* dissociation of adsorbed CF₂ into adsorbed CF and F on W(110): optB88-vdW//rev-vdW-DF2 (remark: not checked against measurements) reaction energy for separately adsorbed reactants and products -2.48 eV
* amorphous Si₃N₄, surface groups: 4.3 NH₂/nm² + 4.3 NH/nm², reaction N-[C2H6ClSi]* + Hf(NMe2)4 → N-Hf(NMe2)3* + [C2H6ClSi]NMe2 (Hf(NMe2)4 = tetrakis(dimethylamido)hafnium) at a full inhibitor layer of dichlorodimethylsilane (bound by SiMe2Cl2 + H* → SiC2H6Cl* + HCl; 2.6 per nm²), less one molecule per cell,, surface cell area 1.16 nm²: HSE06-D3(BJ)//r²SCAN+rVV10 (remark: not checked against measurements; its edge-sharing tetrahedra may be unusually reactive; one patch of a glass that a learned potential made; the slab has a lower form) reaction energy with the products still adsorbed, referenced to the separated reactants 1.69 eV, reaction energy including product desorption, relative to the separated reactants -0.09 eV
* reaction Ti(N(CH3)2)2(NH3)* → Ti(N(CH3)2)2* + NH3* on N/Ti-terminated TiN(100): rev-vdW-DF2 (remark: this method puts whole depositions too far uphill) reaction energy for separately adsorbed reactants and products 0.02 eV
* dissociation of adsorbed RuO₂ into adsorbed RuO and O on Ru(0001): RPBE//rev-vdW-DF2 (remark: this method puts whole depositions too far uphill) reaction energy for separately adsorbed reactants and products -0.72 eV
* reaction SiCl2* → SiCl* + Cl* on Si-terminated ZrSi2(021) (axes c < a < b): optB88-vdW//rev-vdW-DF2 (remark: not checked against measurements) reaction energy for separately adsorbed reactants and products -0.77 eV
* clean Cu(111) surface, reaction HfCp2Me2 → Hf(C5H5)Me2* + C5H5* (HfCp2Me2 = bis(cyclopentadienyl)dimethylhafnium), surface cell area 0.88 nm²: RPBE//r²SCAN+rVV10 (remark: not checked against measurements) reaction energy with the products still adsorbed, referenced to the separated reactants 1.91 eV
* 4H-SiC(0001):H (one Si–H bond per topmost Si), reaction Mo(CO)6 → Mo(CO)5* + CO, surface cell area 0.98 nm²: rev-vdW-DF2//r²SCAN+rVV10 (remark: not checked against measurements; on the hexagonally stacked one of this polytype's two terraces) reaction energy with the products still adsorbed, referenced to the separated reactants 0.82 eV, reaction energy including product desorption, relative to the separated reactants 0.97 eV, reaction energy for desorption of the gaseous product 0.15 eV
* a-SiCN:H (21 at.% H, Si₄₆N₃₂C₂₆H₂₈), reaction Si-H + NH3 → Si-NH2 + H2 of one molecule with one Si-H bond, single site chosen for low TS energy, bond length: 1.49 Å, attacked Si coordination: 1 H + 3 N, leaving H coordination: 1 Si: PBE0-D3(BJ) on r²SCAN+rVV10 geometries (remark: the same calculation in r2SCAN+rVV10 missed its lab check on reaction energies; the glass is a bond-switching model; this glass's gap and easiest reactions may be those of defects) energy change on reaction (starting from the free gas and the empty glass, by-product lost to the gas phase, negative if energetically favoured) -0.80 eV
* NCHCHN* → CHCHN* + N* on Al/Ni-terminated NiAl(110): optB88-vdW//rev-vdW-DF2 (remark: not checked against measurements) reaction energy for separately adsorbed reactants and products 0.57 eV
* Al(CH₃CH(CH₂)CH₃)Br* → Al(CH₃CH(CH₂)CH₃)* + Br* on the Al/Sc-terminated Al₃Sc(111) surface: rev-vdW-DF2 (remark: this method puts whole depositions too far uphill) reaction energy for separately adsorbed reactants and products -0.02 eV
* reaction (Cp)* → cyclo[CCHCHCHCH]* + H* on Si-terminated CoSi2(111) precovered with 16.1 Si per nm², supercell area of 1.12 nm²: rev-vdW-DF2 (remark: not checked against measurements) reaction energy for separately adsorbed reactants and products 0.36 eV
* bare Si(001)-(2×1) surface with rebonded SB steps, reaction SiH3CH3(g) → SiH2CH3* + H* (dissociative adsorption) at two neighbouring rebonded atoms at a step's foot (bare Si and bare Si), 4.73 nm² supercell: r²SCAN+rVV10 (remark: not checked against measurements; a structure isn't fully relaxed; the steps were kept buckled, though a level form with spins is lower in some methods) reaction energy relative to the separated reactants -2.49 eV
* cyclo[CH(O)CH₂CH₂CHCHCH₂CH₂CH](ads) + O(ads) → cyclo[CCH₂CH₂CHCH(O)CH₂CH₂CH](ads) + OH(ads) on Ir(211): r²SCAN+rVV10//rev-vdW-DF2 (remark: not checked against measurements) reaction energy for separately adsorbed reactants and products -0.49 eV
* SiH₄* dissociation to SiH₃* + H* on (CH₃)₃CN/Mo(110) with 1.7 (CH₃)₃CN species/nm², supercell area of 1.75 nm²: rev-vdW-DF2 (remark: not checked against measurements; an adsorbed state may be short-lived; it may split as it lands) reaction energy for separately adsorbed reactants and products -0.38 eV
* surface reaction CH₃CNCH₃* → CH₃NCCH₂* + H* on the Si-terminated IrSi(011) surface (axes b < a < c): optB88-vdW//rev-vdW-DF2 (remark: not checked against measurements) reaction energy for separately adsorbed reactants and products 0.49 eV
* the reaction SiH2Cl* → SiH2* + Cl* on Si/Ti-terminated C54-TiSi2(131) (axes a < b < c): optB88-vdW//rev-vdW-DF2 (remark: not checked against measurements) reaction energy for separately adsorbed reactants and products -0.97 eV
* transfer of an N,N'-diisopropylacetamidinato ligand from Al(iPr-amd)(CH₃)* to the Al/Co-terminated CoAl(110) surface, leaving Al(CH₃)*, iPr-amd: N,N'-diisopropylacetamidinate: RPBE//rev-vdW-DF2 (remark: this method puts whole depositions too far uphill) reaction energy for separately adsorbed reactants and products 0.44 eV
* amorphous InGaZnO₄ with an areal OH density of 6.9 groups/nm², reaction O-H* + O-AlMeCl* → (O)2AlCl* + CH4 (later ligand exchange; following O-H* + AlMe2Cl → O-AlMeCl* + CH4; the grafted Al is bonded to one O and one OH of the surface), 1.16 nm² supercell: r²SCAN+rVV10 (remark: not checked against measurements; one patch of a glass that a learned potential made) reaction energy including product desorption 0.60 eV, reaction energy to separated products at the most favourable site found 0.06 eV, reaction energy with products still adsorbed 0.38 eV, energy cost of desorbing the gaseous product from the surface 0.22 eV
* Ta(CH₃CH(CH₂)CH₃)Cl₄* → Ta(CH₃C(CH₂)CH₃)Cl₄* + H* on the Al-terminated Al₃Ta(110) surface: RPBE//rev-vdW-DF2 (remark: this method puts whole depositions too far uphill) reaction energy for separately adsorbed reactants and products 0.61 eV
* loss of one H atom from adsorbed CH₂C(CH₂)NH₂ to the surface, forming CH₂C(CH₂)NH* and H*, on Si-terminated NiSi₂(111): r²SCAN+rVV10//rev-vdW-DF2 (remark: not checked against measurements) reaction energy for separately adsorbed reactants and products -0.37 eV
* cyclo[CCCHCHCHCH](ads) → cyclo[CCCCHCHCH](ads) + H(ads) over Al-terminated RuAl (100): optB88-vdW//rev-vdW-DF2 (remark: not checked against measurements) reaction energy for separately adsorbed reactants and products 0.69 eV
* amorphous SiO₂ with an areal OH density of 4.1 groups/nm², reaction O-H* + O-MoCl4* → (O)2MoCl3* + HCl (later ligand exchange; following O-H* + MoCl5 → O-MoCl4* + HCl; the grafted Mo is bonded to one O and one OH of the surface), 1.45 nm² supercell: HSE06-D3(BJ)//r²SCAN+rVV10 (remark: not checked against measurements; one patch of a glass that a learned potential made) reaction energy including product desorption 0.85 eV, reaction energy with products still adsorbed 0.59 eV, energy cost of desorbing the gaseous product from the surface 0.26 eV
* reaction Pt(MeCp)(CH3)3* + H* → Pt(MeCp)(CH3)2* + CH4* on Si-terminated PtSi(011) (axes b < a < c): RPBE//rev-vdW-DF2 (remark: this method puts whole depositions too far uphill) reaction energy for separately adsorbed reactants and products -1.21 eV
* Si0.5Ge0.5(100), with OH on each dimer's Si and H on its Ge, on alternate sides of the row, reaction OH* + aniline → NHPh* + H2O, surface cell area 1.22 nm²: HSE06-D3(BJ)//r²SCAN+rVV10 (remark: not checked against measurements; one random arrangement of the alloy) reaction energy with the products still adsorbed, referenced to the separated reactants -0.64 eV, reaction energy including product desorption, relative to the separated reactants -0.01 eV, reaction energy for desorption of the gaseous product 0.63 eV